Simulation summary

Task: estimate the r²SCAN result for the (001) surface of GdFe2Si2 (I4/mmm) (ending in half a plane of Gd over Si).
Answer: vertical relaxation of surface gadolinium (negative towards the centre of the slab) -0.23 Å